{"formula": "Cu6TiO8", "sg": "I422", "xc": "Boltzmann equation in r²SCAN+U", "remark": "without scattering by spins", "r2SCAN+U Boltzmann-transport phonon thermal conductivity anisotropy factor (highest/lowest direction) at T = 300 K": 1.00, "lattice thermal conductivity along the least conductive direction at 300 K (BTE, r2SCAN+U) [W/(m K)]": 6.71, "r2SCAN+U direction-averaged lattice thermal conductivity κL at 300 K [W/(m K)]": 6.72}
{"formula": "ordered AgGaTe0.5S1.5", "sg": "No. 5", "case": "temperature: 300", "xc": "Boltzmann equation in PET-MAD, on a structure that the potential relaxed and DFT didn't", "average lattice thermal conductivity at 300 K from the Boltzmann transport equation with a machine-learned potential [W/(m K)]": 0.68, "largest principal value of the lattice thermal conductivity tensor at 300 K (machine learning interatomic potential, phonon BTE) [W/(m K)]": 0.74, "κL along the lowest-κ direction at 300 K (MLIP, BTE) [W/(m K)]": 0.65, "ratio of largest to smallest principal lattice thermal conductivity at 300 K from the phonon Boltzmann equation with a machine-learnt potential": 1.14, "κL,avg (300 K, isotopically pure, BTE, MLIP) [W/(m K)]": 0.68, "mean relative phonon linewidth at 300 K (BTE, machine-learning potential) [%]": 4.43}
{"formula": "Dy2Se2S", "sg": "Immm", "xc": "r²SCAN+rVV10", "formation energy from the elements [eV/atom]": -2.24}
{"formula": "Ba3N2O12Si6", "sg": "No. 147", "xc": "hybrid DFT (HSE06)", "calculated smallest direct band-gap energy Eg,dir [eV]": 6.58, "ρ [g cm⁻³]": 4.15, "formation energy ΔEcp relative to the most competing phases [meV/atom]": -6}
{"formula": "C6Hf5Ta(10-1)", "sg": "No. 12", "xc": "DFT (r2SCAN)", "surface energy [J m⁻²]": 1.79}
{"formula": "BaBiFMn", "sg": "No. 129", "xc": "DFT (r2SCAN)", "elastic shear modulus [GPa]": 24, "Young's modulus [GPa]": 61}
{"formula": "O4S2Sc4Se", "sg": "No. 38", "xc": "DFT (r2SCAN)", "net spin moment [μ_B/atom]": 0.00}
{"formula": "MoO6V3", "sg": "No. 155", "xc": "r²SCAN+rVV10", "formation energy from the elements [eV/atom]": -2.48}
{"formula": "B1 calcium polonide", "xc": "Boltzmann equation in the hybrid HSE06", "coherence (tunnelling) conductivity normalised to total κL at 300 K (HSE06 + BTE) [%]": 0.76, "κL anisotropy (max/min) at 300 K from the HSE06 phonon BTE": 1.00, "lowest principal lattice thermal conductivity κ_lat at T = 300 K with the HSE06 hybrid functional [W/(m K)]": 7.50, "mean relative phonon linewidth at 300 K (BTE, HSE06) [%]": 2.37, "mean phonon thermal conductivity at 300 K from Boltzmann transport with the HSE06 hybrid functional [W/(m K)]": 7.53}
{"formula": "O2Sc2Zn", "sg": "No. 139", "xc": "linear response in r²SCAN", "EPC constant λ": 0.24}
{"formula": "CsTlO2", "sg": "R-3m", "xc": "MPB, on r²SCAN+rVV10 with the gap of HSE06", "min. pitch of two adjacent waveguides operating at 1310 nm [nm]": 1665}
{"formula": "BaGe3Ni5", "sg": "No. 63", "xc": "DFT (r2SCAN)", "ρ [g cm⁻³]": 7.71, "formation energy ΔEcp relative to the most competing phases [meV/atom]": 3, "cohesive energy per atom [eV/atom]": 4.50, "density of states at the Fermi level [per eV per atom]": 0.50}
{"formula": "GeO4Ti", "sg": "No. 113", "xc": "DFT (r2SCAN)", "net spin moment [μ_B/atom]": 0.00}
{"formula": "cryolite-type sodium hexafluorochromate(III)", "xc": "r²SCAN+U", "remark": "the magnetic order is undecided", "net spin moment [μ_B/atom]": 0.30}
{"formula": "ordered ZnTe0.5Se0.5", "sg": "No. 160", "xc": "derived from AMSET without the carriers' screening of phonons (r²SCAN's bands fitted to HSE06's, with spin-orbit coupling), and from the phonons' Boltzmann equation (r²SCAN)", "n-type zT_max at 600 K with κ_lat extrapolated from 300 K": 0.056}
{"formula": "ordered CdSn0.5Si0.5P2(102)", "sg": "No. 82", "xc": "DFT (r2SCAN)", "surface energy [J m⁻²]": 0.77}
{"formula": "ordered Ga0.5Al0.5Sb", "sg": "No. 160", "xc": "r²SCAN+rVV10", "κL along a at 300 K (BTE, r2SCAN) [W/(m K)]": 41.18, "κL along b at 300 K (r2SCAN, phonon BTE) [W/(m K)]": 41.18, "lattice thermal conductivity along the c axis at 300 K (BTE, r2SCAN) [W/(m K)]": 38.12, "thermal-conductivity-weighted median phonon mean free path at 300 K from r2SCAN BTE calculations [nm]": 821.7, "r2SCAN-BTE orientationally averaged lattice thermal conductivity at 300 K in the isotopically pure limit [W/(m K)]": 41.03, "four-phonon contribution to the total scattering rate of heat-carrying phonons at 300 K (BTE, r2SCAN) [%]": 19.0}
{"formula": "SrZn(OH)4·H2O", "sg": "No. 2", "xc": "r²SCAN+rVV10", "elastic shear modulus [GPa]": 13, "Young's modulus [GPa]": 34}
{"formula": "Pb4Os6O19", "sg": "I23", "xc": "DFT (r2SCAN)", "imaginary part of the interband dielectric function averaged over 800–2500 nm": 13.3, "mean absorption cross section per unit volume of a small sphere in water at wavelengths from 700 to 1350 nm [μm² per μm³]": 7.1, "mean absorption cross section per unit volume of a small sphere in water at wavelengths from 400 to 700 nm [μm² per μm³]": 18.3}
{"formula": "GeIrSc", "sg": "No. 62", "xc": "DFT (r2SCAN)", "ρ [g cm⁻³]": 10.30, "formation energy ΔEcp relative to the most competing phases [meV/atom]": -68, "cohesive energy per atom [eV/atom]": 6.05, "density of states at the Fermi level [per eV per atom]": 0.24}
{"formula": "ordered Ta1.5Nb1.5Sn(0001)", "sg": "No. 155", "xc": "DFT (r2SCAN)", "surface energy [J m⁻²]": 2.10}
{"formula": "Sc4N3", "sg": "R-3m", "xc": "isotropic Eliashberg theory in r²SCAN", "Tc (isotropic Migdal–Eliashberg) [K]": 0.0}
{"formula": "AgCdF3", "sg": "Pnma", "xc": "r²SCAN+rVV10", "net spin moment [μ_B/atom]": 0.00}
{"formula": "GeIn4Se4", "sg": "No. 205", "xc": "DFT (r2SCAN)", "lattice contribution to the thermal conductivity at 300 K, maximized over direction (Boltzmann equation, r2SCAN functional) [W/(m K)]": 2.85}